First-principles data

PBEsol gives Sr2TiZrO6 (P4/mmm) (at 6 GPa) a change in volume of -3.155 %.

PBEsol predicts that tetragonal Zr₂N₂O (I4/mmm, tetragonal) (remark: doubtful) has an electron effective mass of 0.32 m_e.

PW91 predicts that cubic perovskite strontium ferrate(IV) (spins antiparallel between neighbouring (110) planes) (remark: doubtful: it includes the strain energy of another functional's geometry) has an energy relative to the ferromagnetic start of 156.5 meV per Fe atom.

rev-vdW-DF2 gives cubic ditantalum silicide (Fm3̄m, cubic) a lowest optical phonon at the zone centre (negative if imaginary) of 116.3 cm⁻¹.

MACE-MPA-0+D3(BJ) (machine-learned potential) gives trigonal CaZn₂P₂ (P3̄m1, trigonal) ((101̄0) plane strained biaxially by -1.5%) (remark: without LO-TO splitting) a highest zone-center phonon of 310 cm-1.

PET-OMat-S (machine-learned potential) predicts that wurtzite boron monophosphide (P6₃mc, hexagonal) ((0001) plane strained biaxially by +1%) has a lowest optical phonon at the zone centre (negative if imaginary) of 219.3 cm⁻¹.

PBE+U gives tetragonal Ca₂V₃Ag₂O₁₀ (I4/mmm, tetragonal) a magnetic moment of 0.06 μB/atom.

PBEsol gives orthorhombic MnCoNi₂ (Pmmm, orthorhombic) (uniaxial strain ∥ [100]: -3.6%) a volume of 10.4 Å³/atom.

TPSS predicts that ZrTiSi4 (C2/m) (+0.5% biaxial strain in the (010) plane) has a density of states within about 0.4 eV of the Fermi level of 0.307 states/eV per atom.

SevenNet-l3i5 (machine-learned potential) gives Ru5Co3Al8 (Pmmm) a volume of 13.0 Å³/atom.

rSCAN predicts that a sheet of CdBr2 has an electron affinity of 3.76 eV.

PBE+U predicts that orthorhombic Sr₆Mn₃SnO₁₄ (Amm2, orthorhombic) has a largest spin moment on one atom of 3.270 μB.